Calculated properties

Formula, System, Functional, Remark, Result
N2H4 on 1 ML H-capped Si(111) (one H atop each top Si), "not dissociated, surface concentration 0.87E14 cm-2", r2SCAN+rVV10, -, "d_min(N_ads···H_surf), nonbonded 2.61 Å; largest change in nitrogen-hydrogen bond length on adsorption 0.003 Å; largest change in N–N bond distance upon adsorption -0.003 Å"
"NO at the OH-terminated 4H-SiC(0001) surface, one OH per topmost Si", "not dissociated, surface concentration 1.02E14 cm-2", r2SCAN+rVV10, an idealized termination, "d_min(N_ads···H_surf), nonbonded 2.42 Å; largest change in nitrogen-oxygen bond length on adsorption 0.000 Å"